the gas-phase dissociation Mo(EtCp)(CO)(NO) → Mo(CO)(NO) + EtCp by B2GP-PLYP-D3(BJ)//ωB97X-D3(BJ) (remark: not checked against measurements; the double hybrid and the other functionals disagree; a ground state's spin is unsure; spin-contaminated) => 0 K bond dissociation energy 5.69 eV